{"compound": "Hf3ZrO8", "space_group": "P-4m2", "system": "+1% biaxial strain in the (110) plane", "method": "DFT-PBEsol", "remark": "doubtful", "hole eff. mass (directional harmonic avg.) [mₑ]": 1.226}
{"compound": "rutile GeO₂", "space_group": "P4₂/mnm", "system": "under an applied pressure of 12 GPa", "method": "DFT-PBEsol", "hole eff. mass (directional harmonic avg.) [mₑ]": 1.211}
{"compound": "monoclinic WMoS₂Se₂", "space_group": "Pm", "system": "+3% isotropic strain within the (001) plane", "method": "PBE+D3(BJ)", "hole eff. mass (directional harmonic avg.) [mₑ]": 0.638, "E_strained − E_unstrained [meV atom⁻¹]": 24.61, "average of the two in-plane principal stresses (tension taken as positive) [GPa]": 6.912}
{"compound": "Sc2Al3BN6", "space_group": "Cm", "method": "DFT-PBE", "hole eff. mass (directional harmonic avg.) [mₑ]": 2.644}
{"compound": "trigonal Al₃As₂Sb", "space_group": "P3m1", "method": "PW91", "hole eff. mass (directional harmonic avg.) [mₑ]": 0.234}
{"compound": "monoclinic HfTi₃O₈", "space_group": "Pm", "method": "SCAN", "remark": "doubtful", "hole eff. mass (directional harmonic avg.) [mₑ]": 5.046}
{"compound": "orthorhombic FeP₂", "space_group": "Pnnm", "system": "in the FeAs₂ lattice", "method": "DFT-PBEsol", "remark": "doubtful: the gap is so narrow that the bands may be inverted", "hole eff. mass (directional harmonic avg.) [mₑ]": 3.597}
{"compound": "orthorhombic Ga₆NP₅", "space_group": "C222", "method": "PW91", "hole eff. mass (directional harmonic avg.) [mₑ]": 0.194}
{"compound": "trigonal CoCl₂", "space_group": "P3̄m1", "system": "in the CoBr₂ lattice", "method": "rVV10", "remark": "doubtful", "hole eff. mass (directional harmonic avg.) [mₑ]": 6.742}
{"compound": "trigonal Ga₂SeS", "space_group": "P3m1", "system": "-1.5% isotropic strain within the (0001) plane", "method": "optB88-vdW", "hole eff. mass (directional harmonic avg.) [mₑ]": 0.320}
{"compound": "rhombohedral InScZnO₄", "space_group": "R3m", "system": "under an applied pressure of 8 GPa", "method": "rev-vdW-DF2", "hole eff. mass (directional harmonic avg.) [mₑ]": 1.788}
{"compound": "rhombohedral SrZnS₂", "space_group": "R3̄m", "method": "DFT-PBE", "hole eff. mass (directional harmonic avg.) [mₑ]": 0.457}
{"compound": "rhombohedral ScSbSe₂Te", "space_group": "R3m", "system": "+0.75% axial strain in the [11̄00] direction", "method": "PBE+D3(BJ)", "hole eff. mass (directional harmonic avg.) [mₑ]": 0.503, "E_strained − E_unstrained [meV atom⁻¹]": 0.292, "σ (uniaxial, tension positive) [GPa]": 0.499}
{"compound": "WO3", "space_group": "P-421m", "system": "+2.4% biaxial strain in the (001) plane", "method": "DFT-r2SCAN", "remark": "doubtful", "hole eff. mass (directional harmonic avg.) [mₑ]": 1.656}
{"compound": "monoclinic HfGe₃O₈", "space_group": "P2/m", "method": "PBEsol+U", "hole eff. mass (directional harmonic avg.) [mₑ]": 1.518}
{"compound": "KInTe2", "space_group": "I4/mcm", "method": "GLLB-SC", "hole eff. mass (directional harmonic avg.) [mₑ]": 0.711}
{"compound": "orthorhombic SiO₂", "space_group": "Pccn", "system": "+3% isotropic strain within the (100) plane", "method": "DFT-PBEsol", "hole eff. mass (directional harmonic avg.) [mₑ]": 2.733, "E_strained − E_unstrained [meV atom⁻¹]": 14.74, "average of the two in-plane principal stresses (tension taken as positive) [GPa]": 5.815}
{"compound": "tetragonal BaCuSF", "space_group": "P4/nmm", "system": "in the BaCuSeF lattice", "method": "DFT-PBEsol", "remark": "doubtful", "hole eff. mass (directional harmonic avg.) [mₑ]": 0.953}
{"compound": "monoclinic YSc₄AlN₆", "space_group": "Cm", "method": "DFT-r2SCAN", "hole eff. mass (directional harmonic avg.) [mₑ]": 0.372}
{"compound": "orthorhombic CaMgAsBr", "space_group": "Pmm2", "method": "DFT-PBE", "remark": "doubtful: it relaxed to a cell whose proportions differ from the given one's by over 8%", "hole eff. mass (directional harmonic avg.) [mₑ]": 1.825}
{"compound": "Ge₂SeTe", "system": "two-dimensional (2D) nanosheet, uniaxial ΔL/L0 = -2% along the in-plane direction orthogonal to a shortest lattice vector", "method": "GLLB-SC", "hole eff. mass (directional harmonic avg.) [mₑ]": 0.152}
{"compound": "orthorhombic SnGeSi₂O₈", "space_group": "Pmmm", "system": "+1.5% axial strain in the [010] direction", "method": "DFT-PBEsol", "hole eff. mass (directional harmonic avg.) [mₑ]": 1.356, "E_strained − E_unstrained [meV atom⁻¹]": 2.605, "σ (uniaxial, tension positive) [GPa]": 6.222}
{"compound": "tetragonal KScHf₂O₆", "space_group": "I4̄2m", "method": "LAK", "hole eff. mass (directional harmonic avg.) [mₑ]": 1.263}
{"compound": "rhombohedral ScCu₃Se₃", "space_group": "R3̄", "system": "under an applied pressure of 10 GPa", "method": "DFT-r2SCAN", "hole eff. mass (directional harmonic avg.) [mₑ]": 0.322}